Calculated properties

Crystal	Functional	γ_int [J/m^2]
RhTe on top of ZnTe(001)	r²SCAN	0.45
Zr5Ge3 on Ge(111)	r²SCAN	0.84
ScNi on top of c-BN(110)	r²SCAN	2.72
NbB on top of β-Ga2O3(100)	r²SCAN	1.46
TaSi2 on top of GaAs(001)	r²SCAN	1.66
Ti2AlN on top of InGaP2(001)	r²SCAN	-0.66
TiP on top of H-terminated diamond(111)	r²SCAN	1.36
RuAl on top of ZnS(110)	r²SCAN	1.08
HfSn on Ge(111)	r²SCAN	0.13
WNi4 on AlGaN2(10-10)	r²SCAN	2.12
FeZn13 on top of Si(110)	r²SCAN	1.14
V3Pt on top of O-terminated diamond(110)	r²SCAN	-3.15